{"compound": "InB6N7", "space_group": "Fmm2", "method": "PBE+D3(BJ)", "atomic volume [A^3/atom]": 9.9}
{"compound": "TiNbGe2Si2", "space_group": "F222", "method": "DFT-PBEsol", "lattice parameter a [Å]": 4.887, "unit cell dimension b [Å]": 8.430, "unit-cell parameter c [Å]": 8.670, "theoretical density [g/cm^3]": 6.364, "⟨dNN⟩ [Å]": 2.572, "d_min(Ge–first shell) [Å]": 2.558}